{"formula": "α-cristobalite silica", "case": "neutral oxygen vacancy (V_O), 24-atom supercell, O-rich conditions", "xc": "DFT (PBEsol)", "remark": "doubtful", "formation enthalpy [eV]": 5.21}
{"formula": "TiTaSi4", "sg": "Amm2, #38", "case": "neutral titanium-on-silicon antisite defect (Ti_Si) (site 3 of 4), relative to the pure elements, supercell of 30 atoms", "xc": "rev-vdW-DF2", "remark": "doubtful: it includes the strain energy of another functional's geometry", "formation enthalpy [eV]": 0.36}
{"formula": "TaNbC2", "sg": "R-3m, #166", "case": "neutral carbon vacancy (V_C), relative to the pure elements, supercell of 28 atoms", "xc": "DFT (PBEsol)", "formation enthalpy [eV]": 0.31}
{"formula": "GaAlO3", "sg": "R-3, #148", "case": "neutral aluminum vacancy (V_Al), relative to the pure elements, supercell of 40 atoms", "xc": "PET-OMat-S (machine-learned potential)", "formation enthalpy [eV]": 11.55}
{"formula": "Sn3GeO8", "sg": "Pmmm", "case": "neutral Sn vacancy (site 1 of 3), 24-atom cell, from the pure elements", "xc": "DFT (PBEsol)", "formation enthalpy [eV]": 11.69}
{"formula": "Ta3NbC4", "sg": "R-3m, #166", "case": "neutral tantalum vacancy (V_Ta) (site 1 of 2), relative to the pure elements, supercell of 32 atoms", "xc": "r2SCAN+rVV10", "remark": "doubtful: it includes the strain energy of another functional's geometry", "formation enthalpy [eV]": 4.45}
{"formula": "Zr4CN", "sg": "Cmmm, #65", "case": "neutral nitrogen-on-carbon antisite defect (N_C), relative to the pure elements, supercell of 24 atoms", "xc": "DFT (PBEsol)", "formation enthalpy [eV]": -2.30}
{"formula": "WGeSi", "sg": "I4mm, #107", "case": "neutral germanium vacancy (V_Ge), relative to the pure elements, supercell of 27 atoms", "xc": "DFT (PBE)", "formation enthalpy [eV]": 1.74}
{"formula": "RbLuO2", "sg": "R-3m, #166", "case": "neutral lutetium vacancy (V_Lu), relative to the pure elements, supercell of 28 atoms", "xc": "DFT (r2SCAN)", "formation enthalpy [eV]": 13.14}
{"formula": "SrAl4", "sg": "I4/mmm, #139", "case": "neutral aluminum vacancy (V_Al) (5-fold site), 25-atom supercell, Sr-rich conditions", "xc": "LAK", "remark": "doubtful: it includes the strain energy of another functional's geometry", "formation enthalpy [eV]": 0.89}
{"formula": "α-quartz GeO2", "sg": "P3221", "case": "neutral O vacancy, 27-atom cell, Ge-rich", "xc": "DFT (PBEsol)", "formation enthalpy [eV]": 0.62}
{"formula": "SnGeSi10", "sg": "Cm", "case": "neutral Si vacancy (site 2 of 6), 36-atom cell, from the pure elements", "xc": "MACE-MPA-0 (machine-learned potential)", "formation enthalpy [eV]": 1.79}
{"formula": "TiIrO4", "sg": "P-421m, #113", "case": "neutral oxygen vacancy (V_O) (next to 1 Ir and 2 Ti), relative to the pure elements, supercell of 24 atoms", "xc": "DFT (PBEsol)", "formation enthalpy [eV]": 3.51}
{"formula": "beta-ditantalum nitride", "case": "neutral tantalum vacancy (V_Ta), 27-atom supercell, N-rich conditions", "xc": "DFT (PBE)", "formation enthalpy [eV]": 1.08}
{"formula": "Al2NP", "sg": "R3m, #160", "case": "neutral interstitial hydrogen atom (H_i), relative to the pure elements, supercell of 28 atoms", "xc": "DFT (r2SCAN)", "remark": "doubtful: it includes the strain energy of another functional's geometry", "formation enthalpy [eV]": 1.11}
{"formula": "TaSnS2Se2", "sg": "Pm", "case": "neutral S-on-Se antisite (next to 2 Sn and 1 Ta), 24-atom cell, from the pure elements", "xc": "PET-MAD-S 1.6 (machine-learned potential)", "remark": "doubtful: it includes the strain energy of another functional's geometry", "formation enthalpy [eV]": -0.31}
{"formula": "GeSi3", "sg": "P-4m2, #115", "case": "neutral interstitial oxygen atom (O_i), 32-atom supercell, Ge-rich conditions", "xc": "revPBE", "remark": "doubtful: it includes the strain energy of another functional's geometry", "formation enthalpy [eV]": -2.15}
{"formula": "FeB-type titanium monosilicide", "sg": "Pnma, #62", "case": "neutral silicon vacancy (V_Si), 32-atom supercell, Ti-rich conditions", "xc": "DFT (PBE)", "formation enthalpy [eV]": 1.20}
{"formula": "TiSiC2", "sg": "P3m1", "case": "neutral Ti vacancy (site 2 of 4), 48-atom cell, from the pure elements", "xc": "DFT (PBE)", "formation enthalpy [eV]": 7.23}
{"formula": "MnCr2S4", "sg": "Fd-3m", "case": "neutral S interstitial, 28-atom cell, from the pure elements", "xc": "DFT (PBEsol)", "formation enthalpy [eV]": 1.49}
{"formula": "HfZrGe2O8", "sg": "I-4, #82", "case": "neutral germanium vacancy (V_Ge) (site 1 of 2), relative to the pure elements, supercell of 24 atoms", "xc": "revPBE", "remark": "doubtful: it includes the strain energy of another functional's geometry", "formation enthalpy [eV]": 10.20}
{"formula": "alpha-lithium iodate", "case": "neutral interstitial fluorine atom (F_i), relative to the pure elements, supercell of 30 atoms", "xc": "SevenNet-l3i5 (machine-learned potential)", "formation enthalpy [eV]": -0.44}
{"formula": "In2Ga2Se3Te", "sg": "R3m, #160", "case": "neutral tellurium-on-selenium antisite defect (Te_Se) (site 3 of 3), relative to the pure elements, supercell of 32 atoms", "xc": "SevenNet-0+D3(BJ) (machine-learned potential)", "formation enthalpy [eV]": 0.39}
{"formula": "arsenic triselenide", "case": "neutral selenium-on-arsenic antisite defect (Se_As) (6-fold site) in a sheet, 30-atom supercell, As-rich conditions", "xc": "PET-OMat-S (machine-learned potential)", "formation enthalpy [eV]": 1.35}